First-principles data

BiScMoO₆ (10-12) surface (P-31c), terminated by 2 O, with O beneath, from the bulk band edges; r²SCAN; EA 5.25 eV
CaFeOSe (001) surface (Pnma), Ca-terminated, with Se beneath, from the bulk band edges; HSE; EA 1.55 eV
ScSnTaO₆ (110) surface (P4₂nm), terminated by 3 O, with Sc₂Sn₂Ta₂O₆ beneath, from the bulk band edges; r²SCAN; EA 4.69 eV
BaNi(SO4)2 (C2/m), (11-1) surface, ending in half a plane of BaO2 over SO, from the bulk band edges; r²SCAN+U; EA 2.00 eV